Computed values

[LDA] hexagonal Ge₂HfTi [P6̄m2]: atomic volume = 16.8 A^3/atom
[GGA-PBE] rhombohedral AlInO₆Sc₂ [R3]: K0 = 176 GPa
[GGA-PBE] rhombohedral In₆MoO₁₂ [R3̄]: calculated electronic band gap = 2.20 eV
[GGA-PBE] tetragonal O₄SiW [P4̄2₁m] (remark: without LO-TO splitting): highest-frequency Γ mode without LO–TO splitting = 847 cm^-1